Relaxed structures from a DFT study of an adlayer of cod on Ir(100)

They can include metastable forms and reference structures, such as a clean host or a free molecule. Learned potentials proposed many of the starting structures, and made any amorphous part.

A slab (C32H48Ir125), relaxed in rev-vdW-DF2 with the first 75 atoms held:
205
Lattice="13.643 0 0 0 13.643 0 0 0 27.5" pbc="T T F"
Ir 0 0 6
Ir 2.729 0 6
Ir 5.457 0 6
Ir 8.186 0 6
Ir 10.914 0 6
Ir 0 2.729 6
Ir 2.729 2.729 6
Ir 5.457 2.729 6
Ir 8.186 2.729 6
Ir 10.914 2.729 6
Ir 0 5.457 6
Ir 2.729 5.457 6
Ir 5.457 5.457 6
Ir 8.186 5.457 6
Ir 10.914 5.457 6
Ir 0 8.186 6
Ir 2.729 8.186 6
Ir 5.457 8.186 6
Ir 8.186 8.186 6
Ir 10.914 8.186 6
Ir 0 10.914 6
Ir 2.729 10.914 6
Ir 5.457 10.914 6
Ir 8.186 10.914 6
Ir 10.914 10.914 6
Ir 1.364 1.364 7.929
Ir 4.093 1.364 7.929
Ir 6.822 1.364 7.929
Ir 9.55 1.364 7.929
Ir 12.279 1.364 7.929
Ir 1.364 4.093 7.929
Ir 4.093 4.093 7.929
Ir 6.822 4.093 7.929
Ir 9.55 4.093 7.929
Ir 12.279 4.093 7.929
Ir 1.364 6.822 7.929
Ir 4.093 6.822 7.929
Ir 6.822 6.822 7.929
Ir 9.55 6.822 7.929
Ir 12.279 6.822 7.929
Ir 1.364 9.55 7.929
Ir 4.093 9.55 7.929
Ir 6.822 9.55 7.929
Ir 9.55 9.55 7.929
Ir 12.279 9.55 7.929
Ir 1.364 12.279 7.929
Ir 4.093 12.279 7.929
Ir 6.822 12.279 7.929
Ir 9.55 12.279 7.929
Ir 12.279 12.279 7.929
Ir 0 0 9.859
Ir 2.729 0 9.859
Ir 5.457 0 9.859
Ir 8.186 0 9.859
Ir 10.914 0 9.859
Ir 0 2.729 9.859
Ir 2.729 2.729 9.859
Ir 5.457 2.729 9.859
Ir 8.186 2.729 9.859
Ir 10.914 2.729 9.859
Ir 0 5.457 9.859
Ir 2.729 5.457 9.859
Ir 5.457 5.457 9.859
Ir 8.186 5.457 9.859
Ir 10.914 5.457 9.859
Ir 0 8.186 9.859
Ir 2.729 8.186 9.859
Ir 5.457 8.186 9.859
Ir 8.186 8.186 9.859
Ir 10.914 8.186 9.859
Ir 0 10.914 9.859
Ir 2.729 10.914 9.859
Ir 5.457 10.914 9.859
Ir 8.186 10.914 9.859
Ir 10.914 10.914 9.859
Ir 1.358 1.364 11.806
Ir 4.105 1.386 11.814
Ir 6.825 1.373 11.805
Ir 9.55 1.353 11.812
Ir 12.294 1.361 11.821
Ir 1.37 4.082 11.806
Ir 6.819 4.109 11.828
Ir 9.545 4.09 11.803
Ir 12.289 4.071 11.819
Ir 1.368 6.809 11.789
Ir 4.088 6.808 11.833
Ir 6.818 6.825 11.809
Ir 9.551 6.82 11.795
Ir 12.285 6.804 11.782
Ir 6.814 9.542 11.819
Ir 1.351 9.566 11.795
Ir 4.076 9.573 11.823
Ir 9.543 9.557 11.806
Ir 12.295 9.583 11.824
Ir 1.356 12.269 11.812
Ir 4.106 12.281 11.802
Ir 6.824 12.279 11.808
Ir 9.539 12.28 11.83
Ir 12.274 12.274 11.814
Ir 4.088 4.114 11.853
Ir 2.775 0.021 13.587
Ir 10.915 0.02 13.621
Ir 5.474 2.737 13.628
Ir 8.193 2.737 13.625
Ir 10.901 2.722 13.628
Ir 10.931 5.441 13.598
Ir 0.006 5.453 13.641
Ir 0.019 8.149 13.57
Ir 2.715 8.202 13.597
Ir 10.92 8.153 13.568
Ir 5.457 10.915 13.628
Ir 8.164 10.909 13.623
Ir 5.484 0.011 13.673
Ir 8.16 0.002 13.691
Ir 0.012 2.714 13.7
Ir 2.711 2.746 13.686
Ir 2.668 5.474 13.724
Ir 5.492 5.477 13.712
Ir 8.211 5.485 13.668
Ir 5.456 8.177 13.668
Ir 8.203 8.177 13.681
Ir 2.752 10.901 13.667
Ir 10.889 10.918 13.679
Ir 0.009 13.608 13.749
Ir 13.529 10.738 14.003
H 1.477 0.241 14.727
H 2.18 11.897 15.339
C 0.031 12.344 15.371
H 12.243 8.829 15.498
C 1.157 11.428 15.567
C 6.051 0.105 15.74
C 0.422 5.773 15.695
C 8.576 6.099 15.694
C 5.378 7.637 15.735
C 8.537 7.601 15.728
C 0.627 2.612 15.774
C 2.129 2.632 15.758
C 1.922 5.761 15.79
H 9.64 5.78 15.759
C 5.456 6.143 15.767
H 0.068 6.821 15.789
H 9.583 7.957 15.828
C 12.539 9.871 15.753
C 11.276 10.688 15.779
C 7.55 13.618 15.765
H 0.321 1.565 15.933
H 2.497 1.598 15.895
H 4.43 5.768 15.866
H 2.259 6.81 15.892
H 4.318 7.939 15.872
H 5.764 1.138 16.006
H 10.401 10.108 16.122
H 7.856 12.604 16.083
H 10.619 12.718 16.106
H 7.96 2.044 16.218
H 5.373 11.727 16.169
H 9.377 0.996 16.33
H 3.988 3.498 16.315
H 12.156 5.068 16.267
H 6.032 9.56 16.326
H 8.011 4.206 16.44
H 1.96 9.72 16.54
C 11.358 12.013 16.529
C 12.76 12.665 16.541
H 4.179 12.992 16.492
H 12.626 0.116 16.575
C 8.299 1.044 16.558
C 13.195 4.932 16.615
C 5.253 12.751 16.577
C 2.952 3.503 16.694
C 7.806 5.258 16.692
C 6.204 8.522 16.654
C 13.461 3.421 16.784
C 6.284 5.447 16.84
C 7.722 8.302 16.809
C 1.198 10.487 16.753
H 12.475 2.931 16.856
C 2.502 4.942 16.947
H 5.848 4.445 16.992
H 8.174 9.297 16.965
C 13.47 9.825 16.983
H 13.624 8.769 17.257
H 3.358 5.485 17.378
H 13.284 12.398 17.474
H 13.228 5.397 17.622
H 11.047 11.854 17.581
H 2.997 2.988 17.677
H 1.744 4.946 17.749
H 8.271 5.418 17.688
H 7.908 7.743 17.747
H 5.752 8.454 17.666
H 1.54 11.028 17.657
H 0.304 3.252 17.765
H 6.085 6.002 17.779
H 12.952 10.287 17.84
C 8.124 0.936 18.098
H 6.677 12.29 18.149
C 5.678 12.748 18.069
H 8.389 13.55 18.4
C 5.693 0.493 18.636
C 6.76 1.305 18.613
H 8.875 1.599 18.56
H 4.981 12.102 18.628
H 4.739 0.887 19.007
H 6.639 2.332 18.975

A slab (C40H60Ir125), relaxed in rev-vdW-DF2 with the first 75 atoms held:
225
Lattice="13.643 0 0 0 13.643 0 0 0 27.5" pbc="T T F"
Ir 0 0 6
Ir 2.729 0 6
Ir 5.457 0 6
Ir 8.186 0 6
Ir 10.914 0 6
Ir 0 2.729 6
Ir 2.729 2.729 6
Ir 5.457 2.729 6
Ir 8.186 2.729 6
Ir 10.914 2.729 6
Ir 0 5.457 6
Ir 2.729 5.457 6
Ir 5.457 5.457 6
Ir 8.186 5.457 6
Ir 10.914 5.457 6
Ir 0 8.186 6
Ir 2.729 8.186 6
Ir 5.457 8.186 6
Ir 8.186 8.186 6
Ir 10.914 8.186 6
Ir 0 10.914 6
Ir 2.729 10.914 6
Ir 5.457 10.914 6
Ir 8.186 10.914 6
Ir 10.914 10.914 6
Ir 1.364 1.364 7.929
Ir 4.093 1.364 7.929
Ir 6.822 1.364 7.929
Ir 9.55 1.364 7.929
Ir 12.279 1.364 7.929
Ir 1.364 4.093 7.929
Ir 4.093 4.093 7.929
Ir 6.822 4.093 7.929
Ir 9.55 4.093 7.929
Ir 12.279 4.093 7.929
Ir 1.364 6.822 7.929
Ir 4.093 6.822 7.929
Ir 6.822 6.822 7.929
Ir 9.55 6.822 7.929
Ir 12.279 6.822 7.929
Ir 1.364 9.55 7.929
Ir 4.093 9.55 7.929
Ir 6.822 9.55 7.929
Ir 9.55 9.55 7.929
Ir 12.279 9.55 7.929
Ir 1.364 12.279 7.929
Ir 4.093 12.279 7.929
Ir 6.822 12.279 7.929
Ir 9.55 12.279 7.929
Ir 12.279 12.279 7.929
Ir 0 0 9.859
Ir 2.729 0 9.859
Ir 5.457 0 9.859
Ir 8.186 0 9.859
Ir 10.914 0 9.859
Ir 0 2.729 9.859
Ir 2.729 2.729 9.859
Ir 5.457 2.729 9.859
Ir 8.186 2.729 9.859
Ir 10.914 2.729 9.859
Ir 0 5.457 9.859
Ir 2.729 5.457 9.859
Ir 5.457 5.457 9.859
Ir 8.186 5.457 9.859
Ir 10.914 5.457 9.859
Ir 0 8.186 9.859
Ir 2.729 8.186 9.859
Ir 5.457 8.186 9.859
Ir 8.186 8.186 9.859
Ir 10.914 8.186 9.859
Ir 0 10.914 9.859
Ir 2.729 10.914 9.859
Ir 5.457 10.914 9.859
Ir 8.186 10.914 9.859
Ir 10.914 10.914 9.859
Ir 1.388 1.364 11.831
Ir 4.069 1.365 11.831
Ir 6.824 1.366 11.805
Ir 9.55 1.364 11.819
Ir 12.276 1.362 11.805
Ir 1.366 4.097 11.799
Ir 4.089 4.093 11.801
Ir 6.836 4.084 11.803
Ir 9.546 4.082 11.828
Ir 12.265 4.088 11.798
Ir 1.367 6.827 11.835
Ir 4.089 6.825 11.835
Ir 6.825 6.818 11.808
Ir 9.548 6.838 11.842
Ir 12.273 6.823 11.806
Ir 1.368 9.547 11.835
Ir 4.09 9.545 11.835
Ir 6.828 9.549 11.806
Ir 9.551 9.534 11.842
Ir 12.275 9.554 11.808
Ir 1.368 12.279 11.801
Ir 4.091 12.274 11.799
Ir 6.835 12.284 11.797
Ir 9.554 12.29 11.828
Ir 12.264 12.288 11.803
Ir -0.001 2.733 13.6
Ir 5.452 2.73 13.602
Ir 5.478 5.433 13.611
Ir 8.186 5.443 13.633
Ir 13.618 5.436 13.61
Ir 10.913 5.451 13.623
Ir 2.728 8.186 13.649
Ir 5.482 10.935 13.61
Ir 8.187 10.921 13.623
Ir 10.914 10.929 13.634
Ir 13.622 10.938 13.611
Ir 0.004 13.642 13.602
Ir 5.458 13.639 13.599
Ir 8.176 0.018 13.67
Ir 10.925 0.019 13.707
Ir 8.175 2.71 13.706
Ir 10.924 2.711 13.669
Ir 2.721 2.766 13.698
Ir 2.728 5.435 13.682
Ir 5.48 8.185 13.68
Ir 8.149 8.177 13.699
Ir 10.951 8.195 13.698
Ir 13.62 8.186 13.681
Ir 2.728 10.937 13.683
Ir 2.736 13.606 13.697
C 7.966 0.565 15.727
C 11.132 2.169 15.727
H 6.92 0.218 15.839
C 11.133 0.667 15.765
C 7.966 2.066 15.765
H 12.178 2.516 15.84
C 2.738 3.385 15.762
C 2.696 4.882 15.754
C 6.035 8.146 15.752
C 7.533 8.183 15.761
C 11.564 8.192 15.76
C 13.062 8.222 15.753
C 2.756 11.492 15.755
C 2.723 12.99 15.76
H 12.184 0.336 15.882
H 6.914 2.398 15.881
H 3.734 3.031 16.079
H 1.701 5.228 16.064
H 7.894 6.084 16.15
H 5.688 7.151 16.061
H 11.203 7.201 16.083
H 7.889 9.177 16.081
H 13.415 9.216 16.062
H 11.213 10.295 16.134
H 3.749 11.142 16.069
H 1.729 13.35 16.078
H 0.646 3.037 16.166
H 4.774 5.248 16.203
H 13.412 6.143 16.213
H 5.673 10.224 16.205
H 0.676 11.135 16.203
H 4.817 13.319 16.16
H 3.729 6.687 16.273
H 1.215 7.178 16.279
H 4.231 9.182 16.27
H 1.718 9.694 16.287
H 10.456 4.071 16.358
H 8.642 12.306 16.36
H 3.798 1.073 16.53
H 1.68 1.655 16.547
C 3.778 5.616 16.532
C 0.144 7.138 16.537
H 9.264 7.129 16.543
C 5.302 9.228 16.531
H 9.836 9.259 16.532
C 1.671 10.767 16.537
C 1.628 2.751 16.595
C 8.169 7.069 16.587
C 10.932 9.314 16.578
C 3.838 13.62 16.587
C 10.297 3.023 16.668
C 8.801 13.354 16.669
C 8.783 2.783 16.833
C 10.315 13.594 16.834
H 8.315 3.769 16.995
H 10.783 12.608 16.996
H 10.76 2.944 17.674
H 8.337 13.435 17.675
H 10.484 0.517 17.771
H 8.614 2.217 17.771
C 1.656 3.216 18.081
H 1.28 4.251 18.13
C 3.665 5.501 18.074
H 6.665 6.713 18.117
C 7.7 7.09 18.072
C 0.027 7.263 18.078
C 5.414 9.11 18.073
C 11.398 9.3 18.064
H 12.435 9.67 18.108
C 1.78 10.895 18.079
H 4.175 12.131 18.135
C 3.805 13.168 18.078
H 2.663 5.856 18.369
H 5.055 8.109 18.364
H 0.395 8.262 18.366
H 2.78 10.537 18.378
H 4.381 6.213 18.514
H 0.73 6.541 18.524
H 4.705 9.828 18.514
H 1.059 10.191 18.523
H 4.52 0.149 18.64
H 0.944 2.592 18.648
C 3.923 4.139 18.646
H 8.323 6.377 18.638
C 12.304 7.027 18.649
C 6.777 9.359 18.646
H 10.778 10.019 18.625
C 1.531 12.263 18.641
C 3.029 3.142 18.684
C 11.316 7.932 18.677
C 7.772 8.461 18.678
C 2.432 13.254 18.676
H 0.53 12.454 19.045
H 2.125 0.565 19.109
H 3.341 2.192 19.123
H 4.924 3.959 19.055
H 12.11 6.033 19.066
H 10.363 7.631 19.117
H 8.723 8.772 19.117
H 6.963 10.357 19.057

A slab (C40H60Ir125), relaxed in rev-vdW-DF2 with the first 75 atoms held:
225
Lattice="13.643 0 0 0 13.643 0 0 0 27.5" pbc="T T F"
Ir 0 0 6
Ir 2.729 0 6
Ir 5.457 0 6
Ir 8.186 0 6
Ir 10.914 0 6
Ir 0 2.729 6
Ir 2.729 2.729 6
Ir 5.457 2.729 6
Ir 8.186 2.729 6
Ir 10.914 2.729 6
Ir 0 5.457 6
Ir 2.729 5.457 6
Ir 5.457 5.457 6
Ir 8.186 5.457 6
Ir 10.914 5.457 6
Ir 0 8.186 6
Ir 2.729 8.186 6
Ir 5.457 8.186 6
Ir 8.186 8.186 6
Ir 10.914 8.186 6
Ir 0 10.914 6
Ir 2.729 10.914 6
Ir 5.457 10.914 6
Ir 8.186 10.914 6
Ir 10.914 10.914 6
Ir 1.364 1.364 7.929
Ir 4.093 1.364 7.929
Ir 6.822 1.364 7.929
Ir 9.55 1.364 7.929
Ir 12.279 1.364 7.929
Ir 1.364 4.093 7.929
Ir 4.093 4.093 7.929
Ir 6.822 4.093 7.929
Ir 9.55 4.093 7.929
Ir 12.279 4.093 7.929
Ir 1.364 6.822 7.929
Ir 4.093 6.822 7.929
Ir 6.822 6.822 7.929
Ir 9.55 6.822 7.929
Ir 12.279 6.822 7.929
Ir 1.364 9.55 7.929
Ir 4.093 9.55 7.929
Ir 6.822 9.55 7.929
Ir 9.55 9.55 7.929
Ir 12.279 9.55 7.929
Ir 1.364 12.279 7.929
Ir 4.093 12.279 7.929
Ir 6.822 12.279 7.929
Ir 9.55 12.279 7.929
Ir 12.279 12.279 7.929
Ir 0 0 9.859
Ir 2.729 0 9.859
Ir 5.457 0 9.859
Ir 8.186 0 9.859
Ir 10.914 0 9.859
Ir 0 2.729 9.859
Ir 2.729 2.729 9.859
Ir 5.457 2.729 9.859
Ir 8.186 2.729 9.859
Ir 10.914 2.729 9.859
Ir 0 5.457 9.859
Ir 2.729 5.457 9.859
Ir 5.457 5.457 9.859
Ir 8.186 5.457 9.859
Ir 10.914 5.457 9.859
Ir 0 8.186 9.859
Ir 2.729 8.186 9.859
Ir 5.457 8.186 9.859
Ir 8.186 8.186 9.859
Ir 10.914 8.186 9.859
Ir 0 10.914 9.859
Ir 2.729 10.914 9.859
Ir 5.457 10.914 9.859
Ir 8.186 10.914 9.859
Ir 10.914 10.914 9.859
Ir 1.363 1.362 11.807
Ir 4.094 1.373 11.805
Ir 6.842 1.357 11.818
Ir 9.552 1.363 11.808
Ir 12.275 1.38 11.799
Ir 1.371 4.087 11.812
Ir 4.099 4.096 11.834
Ir 9.546 4.092 11.812
Ir 12.275 4.096 11.827
Ir 1.349 6.827 11.809
Ir 4.096 6.816 11.802
Ir 6.825 6.805 11.83
Ir 9.547 6.812 11.805
Ir 12.286 6.822 11.821
Ir 1.358 9.56 11.802
Ir 4.107 9.552 11.801
Ir 6.831 9.567 11.819
Ir 9.544 9.55 11.788
Ir 12.267 9.57 11.821
Ir 1.365 12.283 11.831
Ir 4.081 12.287 11.809
Ir 6.816 12.273 11.798
Ir 9.547 12.27 11.809
Ir 12.288 12.272 11.806
Ir 6.828 4.107 11.855
Ir 5.465 0.009 13.612
Ir 10.95 0.009 13.59
Ir 13.628 0.013 13.619
Ir 5.46 2.718 13.629
Ir 13.633 2.728 13.63
Ir 0.012 5.45 13.628
Ir 2.698 5.466 13.629
Ir 2.728 8.198 13.589
Ir 8.195 8.187 13.605
Ir 10.907 8.194 13.596
Ir 2.749 10.91 13.621
Ir 5.44 10.926 13.619
Ir 2.73 0.024 13.685
Ir 8.172 0.022 13.651
Ir 2.721 2.702 13.687
Ir 8.207 2.722 13.675
Ir 10.897 2.722 13.696
Ir 5.421 5.488 13.712
Ir 8.227 5.46 13.724
Ir 10.903 5.464 13.657
Ir 0.015 8.209 13.692
Ir 5.449 8.176 13.667
Ir 0.006 10.893 13.695
Ir 10.949 10.908 13.669
Ir 8.118 10.836 13.783
H 10.441 11.637 15.388
H 8.825 13.101 15.374
C 9.434 11.053 15.49
C 8.347 12.044 15.501
C 2.732 2.098 15.748
C 8.751 2.515 15.735
C 10.42 5.649 15.716
C 5.184 6.186 15.744
C 5.068 7.682 15.709
C 0.32 8.822 15.744
C 2.728 0.596 15.755
C 10.253 2.488 15.753
H 3.113 5.503 15.831
C 8.923 5.648 15.798
H 10.764 6.693 15.83
C 13.603 10.28 15.766
H 10.57 1.43 15.856
H 8.381 1.482 15.85
H 8.592 6.698 15.913
H 4.015 7.996 15.861
H 1.407 8.713 15.912
H 1.752 0.209 16.091
H 0.633 2.486 16.129
H 3.721 2.471 16.063
H 12.543 10.408 16.052
H 4.826 0.38 16.199
H 6.157 5.896 16.157
H 6.359 12.412 16.211
H 6.876 3.328 16.315
H 12.328 4.908 16.258
H 12.145 7.805 16.307
H 5.976 9.536 16.287
H 1.891 11.126 16.275
H 0.532 12.265 16.337
H 3.911 12.503 16.277
H 8.771 9.223 16.431
H 10.509 9.45 16.377
H 1.7 3.846 16.509
H 4.3 4.385 16.544
C 4.051 5.454 16.453
H 13.621 6.861 16.546
C 3.864 13.576 16.529
C 1.621 2.749 16.567
C 11.293 4.791 16.622
H 7.005 8.12 16.56
C 5.967 8.491 16.637
C 9.56 9.979 16.561
C 0.832 11.231 16.584
C 7.325 12.073 16.614
C 7.918 3.366 16.681
C 13.189 7.872 16.652
C 11.012 3.286 16.806
H 11.988 2.791 16.945
C 8.313 4.823 16.927
H 7.163 11.047 16.973
H 7.423 5.342 17.315
H 7.451 0.394 17.523
H 11.284 5.26 17.63
H 7.901 2.854 17.668
H 3.273 7.054 17.694
H 10.466 3.136 17.759
H 9.037 4.863 17.762
C 3.698 6.048 17.839
C 7.754 13.007 17.776
C 9.531 10.509 18.032
C 3.738 0.057 18.072
H 1.284 1.242 18.098
C 1.635 2.287 18.053
C 13.159 8.279 18.149
C 5.511 8.483 18.12
H 4.449 8.785 18.149
C 0.713 11.051 18.12
C 9.23 13.008 18.101
C 10.013 11.923 18.201
H 9.692 0.347 18.251
H 2.904 5.429 18.288
H 12.491 9.15 18.257
H 8.507 10.427 18.425
H 13.284 11.039 18.385
H 11.079 12.07 18.409
H 2.747 13.309 18.36
H 4.48 13.017 18.52
C 3.932 1.436 18.637
H 0.904 2.895 18.612
H 10.148 9.831 18.643
H 1.136 11.95 18.597
C 2.999 2.401 18.667
C 4.902 6.107 18.728
H 12.699 7.452 18.715
C 0.871 8.605 18.695
H 6.072 9.271 18.651
C 1.407 9.833 18.659
H 7.165 12.739 18.674
C 5.712 7.172 18.83
H 4.922 1.661 19.049
H 2.43 9.975 19.024
H 3.268 3.368 19.103
H 1.468 7.775 19.088
H 5.169 5.188 19.262
H 6.609 7.086 19.453

A slab (C40H60Ir125), relaxed in rev-vdW-DF2 with the first 75 atoms held:
225
Lattice="13.643 0 0 0 13.643 0 0 0 27.5" pbc="T T F"
Ir 0 0 6
Ir 2.729 0 6
Ir 5.457 0 6
Ir 8.186 0 6
Ir 10.914 0 6
Ir 0 2.729 6
Ir 2.729 2.729 6
Ir 5.457 2.729 6
Ir 8.186 2.729 6
Ir 10.914 2.729 6
Ir 0 5.457 6
Ir 2.729 5.457 6
Ir 5.457 5.457 6
Ir 8.186 5.457 6
Ir 10.914 5.457 6
Ir 0 8.186 6
Ir 2.729 8.186 6
Ir 5.457 8.186 6
Ir 8.186 8.186 6
Ir 10.914 8.186 6
Ir 0 10.914 6
Ir 2.729 10.914 6
Ir 5.457 10.914 6
Ir 8.186 10.914 6
Ir 10.914 10.914 6
Ir 1.364 1.364 7.929
Ir 4.093 1.364 7.929
Ir 6.822 1.364 7.929
Ir 9.55 1.364 7.929
Ir 12.279 1.364 7.929
Ir 1.364 4.093 7.929
Ir 4.093 4.093 7.929
Ir 6.822 4.093 7.929
Ir 9.55 4.093 7.929
Ir 12.279 4.093 7.929
Ir 1.364 6.822 7.929
Ir 4.093 6.822 7.929
Ir 6.822 6.822 7.929
Ir 9.55 6.822 7.929
Ir 12.279 6.822 7.929
Ir 1.364 9.55 7.929
Ir 4.093 9.55 7.929
Ir 6.822 9.55 7.929
Ir 9.55 9.55 7.929
Ir 12.279 9.55 7.929
Ir 1.364 12.279 7.929
Ir 4.093 12.279 7.929
Ir 6.822 12.279 7.929
Ir 9.55 12.279 7.929
Ir 12.279 12.279 7.929
Ir 0 0 9.859
Ir 2.729 0 9.859
Ir 5.457 0 9.859
Ir 8.186 0 9.859
Ir 10.914 0 9.859
Ir 0 2.729 9.859
Ir 2.729 2.729 9.859
Ir 5.457 2.729 9.859
Ir 8.186 2.729 9.859
Ir 10.914 2.729 9.859
Ir 0 5.457 9.859
Ir 2.729 5.457 9.859
Ir 5.457 5.457 9.859
Ir 8.186 5.457 9.859
Ir 10.914 5.457 9.859
Ir 0 8.186 9.859
Ir 2.729 8.186 9.859
Ir 5.457 8.186 9.859
Ir 8.186 8.186 9.859
Ir 10.914 8.186 9.859
Ir 0 10.914 9.859
Ir 2.729 10.914 9.859
Ir 5.457 10.914 9.859
Ir 8.186 10.914 9.859
Ir 10.914 10.914 9.859
Ir 1.374 1.359 11.797
Ir 4.091 1.37 11.799
Ir 6.827 1.368 11.808
Ir 9.554 1.362 11.816
Ir 12.278 1.361 11.81
Ir 1.374 4.093 11.823
Ir 4.071 4.1 11.825
Ir 6.838 4.089 11.8
Ir 9.553 4.091 11.831
Ir 12.281 4.097 11.828
Ir 1.374 6.814 11.802
Ir 4.095 6.819 11.832
Ir 6.82 6.821 11.806
Ir 9.543 6.828 11.814
Ir 12.281 6.805 11.808
Ir 4.102 9.538 11.808
Ir 1.364 9.559 11.801
Ir 6.83 9.553 11.807
Ir 9.551 9.557 11.835
Ir 12.27 9.551 11.803
Ir 1.361 12.264 11.803
Ir 4.082 12.272 11.795
Ir 6.817 12.302 11.822
Ir 12.264 12.282 11.831
Ir 9.565 12.288 11.858
Ir 0.021 0.006 13.612
Ir 0.017 2.717 13.606
Ir 5.463 2.771 13.588
Ir 5.469 5.445 13.62
Ir 8.182 5.451 13.633
Ir 10.905 5.472 13.631
Ir 0.007 8.184 13.589
Ir 2.722 8.204 13.619
Ir 10.921 8.157 13.63
Ir 2.736 10.897 13.618
Ir 5.462 10.928 13.615
Ir 8.177 10.92 13.63
Ir 5.462 13.63 13.636
Ir 8.181 0.025 13.681
Ir 10.928 0.043 13.726
Ir 2.741 2.666 13.705
Ir 8.178 2.714 13.698
Ir 10.928 2.719 13.658
Ir 0.023 5.476 13.691
Ir 2.704 5.464 13.702
Ir 5.479 8.191 13.681
Ir 8.156 8.183 13.69
Ir 10.946 10.881 13.711
Ir 13.632 10.902 13.665
Ir 2.715 13.617 13.663
H 4.822 0.644 15.34
C 3.67 0.448 15.486
C 7.964 0.578 15.739
C 3.084 1.833 15.693
C 11.116 2.244 15.719
C 0.629 5.859 15.735
C 7.535 8.251 15.749
C 13.144 10.546 15.712
C 11.651 10.679 15.746
C 11.108 0.746 15.802
C 7.943 2.08 15.756
H 12.162 2.586 15.839
C 2.085 5.492 15.768
C 6.033 8.248 15.753
H 6.928 0.212 15.855
H 12.156 0.41 15.925
H 6.887 2.401 15.865
H 0.532 6.954 15.871
H 10.956 8.618 15.872
H 13.445 9.491 15.875
H 7.908 9.247 16.041
H 3.839 2.552 16.059
H 2.218 4.444 16.073
H 5.647 7.279 16.11
H 5.787 10.363 16.144
H 11.372 11.663 16.14
H 1.122 1.106 16.229
H 7.914 6.162 16.185
H 4.284 9.425 16.25
H 3.803 12.052 16.157
H 13.176 4.089 16.337
H 10.374 4.155 16.255
H 4.071 6.073 16.319
H 2.932 7.432 16.251
H 1.382 11.392 16.279
H 8.78 12.346 16.318
H 1.356 2.825 16.493
H 9.28 7.232 16.531
C 5.358 9.399 16.498
C 10.906 9.567 16.473
H 0.018 12.497 16.506
C 1.852 1.849 16.596
C 10.255 3.12 16.62
H 12.305 5.609 16.553
C 3.039 6.375 16.569
C 8.183 7.159 16.594
H 9.838 9.823 16.552
C 0.335 11.444 16.619
C 3.579 13.043 16.59
C 13.297 5.135 16.661
C 8.817 13.388 16.683
C 8.748 2.842 16.803
C 10.273 0.142 16.929
H 8.257 3.821 16.936
H 2.544 12.99 16.947
H 10.79 12.897 17.322
H 5.58 13.044 17.397
H 10.72 3.112 17.629
H 12.493 8.811 17.739
H 8.305 13.37 17.669
H 10.312 0.869 17.761
H 8.595 2.303 17.758
C 4.563 13.285 17.756
C 11.491 9.248 17.871
C 5.489 9.313 18.043
C 2.143 1.595 18.118
C 2.867 6.268 18.107
H 6.682 6.867 18.14
C 7.726 7.219 18.081
C 0.304 11.033 18.116
C 0.07 5.116 18.155
H 0.587 9.967 18.177
H 0.929 4.434 18.266
H 10.865 8.471 18.34
H 1.872 0.558 18.37
C 4.594 1.016 18.377
H 2.842 5.197 18.376
H 5.106 8.327 18.357
C 3.563 1.858 18.541
H 4.803 10.062 18.474
H 4.354 12.531 18.542
H 3.774 6.681 18.577
C 1.662 6.983 18.645
C 6.869 9.529 18.598
H 1.099 11.595 18.635
H 5.576 1.344 18.737
H 1.464 2.232 18.706
H 12.881 4.677 18.731
C 0.424 6.47 18.687
H 8.337 6.507 18.66
C 7.837 8.602 18.653
C 11.562 10.475 18.728
C 12.636 11.273 18.811
H 3.77 2.83 19.001
H 1.822 8.005 19.005
H 7.09 10.532 18.98
H 13.25 7.083 19.082
H 8.804 8.886 19.079
H 10.643 10.768 19.25
H 12.56 12.189 19.408
